| Compound | Symmetry | System | Method | Strain energy Es [meV atom⁻¹] | Uniaxial stress (tension positive) [GPa] |
|---|---|---|---|---|---|
| HgZnTe₂ | P4̄m2 | -3% [001] uniaxial strain | Stillinger-Weber (force field) | 3.287 | -1.114 |
| HfSeTe | P2/m | -2.4% uniaxial strain along [100] | MACE-MPA-0+D3(BJ) (machine-learned potential) | 1.990 | -1.048 |